Simulation summary

Formula	Space group	Case	Theory	Remark	Result
CdI2-type palladium ditelluride	-	(0001)-plane biaxial strain: +1%	PBE	-	lowest ω_opt(Γ) (< 0 if imaginary) 70.26 cm^-1
cubic CeOSe	F-43m	-	PBE	without LO-TO splitting	ω_max(Γ) 217 cm^-1
monoclinic GeSi5C5Sn	Cm	-	PET-OMat-S (machine-learned potential)	-	E_form 0.23 eV/atom
ordered Sb2Se1.5Te1.5	-	2D sheet, in-plane εxx = εyy = +1.5%	LAK	doubtful	ionization energy 5.01 eV
WMo3S3Te5	Cm	-	rVV10	-	mean atomic volume 23.6 Å³ per atom
tetragonal Al2LuLaO6	I-42m	-	MACE-MPA-0 (machine-learned potential)	-	lowest ω_opt(Γ) (< 0 if imaginary) -155.5 cm^-1
rhombohedral WZr2HfF12	R-3m	under uniaxial strain of -0.75% in the [1-100] direction	optB88-vdW	-	calculated E_gap 0.00 eV
cubic stannous fluoride	Fm-3m	-	WC	-	calculated E_gap 3.10 eV